DFT results

MS2 gives Sr7Mg5Si8O28 in Cm an E_form of -3.0 eV per atom.

r²SCAN gives MoFe3B4 in Pm a modulus of rigidity (G) of 160 GPa and a Young's modulus (Y) of 392 GPa.

r²SCAN gives ZrSiBr2F6 in P-421m an E_form of -3.1 eV per atom.

r²SCAN+U+rVV10 predicts that MnHfMoO7 in P-3 has an atomic volume of 13 Å^3/atom.

r²SCAN predicts that Mg4CoIr6P6 in Im-3m has a crystal density of 10.06 g/cm^3, a formation energy ΔE_cp relative to the most competing phases of 55 meV/atom, a crystal binding energy relative to isolated atoms of 5.03 eV per atom and a total density of states (TDOS) at E_F of 0.22 per eV per atom.

the study of a defect (r²SCAN+rVV10, against HSE06's band edges) gives interstitial H in Cu2CdSnTe2Se2 in Fmm2 a defect formation energy for a midgap Fermi level, minimized over the allowed atomic chemical potentials of 1.51 eV.

r²SCAN gives KAuC in Cmcm a K_0 of 35 GPa.

r²SCAN+U gives the Cu3Be4Al5O16 (-121) surface in P-1 an ionisation energy of 6.9 eV.

r²SCAN predicts that V7S8 in P-1 has a K_0 of 71 GPa.

r²SCAN+rVV10 predicts that the (001) surface of Mg2InPN4 in I-42m (remark: may be polar) has a γ_surf of 2.5 J/m^2.

PBEsol predicts that Mg8(TeO4)(SO4)7 in Cmm2 has a calculated band-gap energy of 3.2 eV.

r²SCAN gives the TiWFe4Al2 (103) surface in P4/mmm (no spin) a work function Φ of 3.9 eV.